When tetragonal Er2Ta3Ir15 [P4/mmm] (partner: Cu(001)) is calculated with DFT (PBEsol), the interfacial work of adhesion W_a to (001)-oriented copper, computed with the PBEsol functional is 3.67 J/m² and the ratio of work of adhesion to work of cohesion for the interface with Cu(001) (DFT-PBEsol) is 1.00.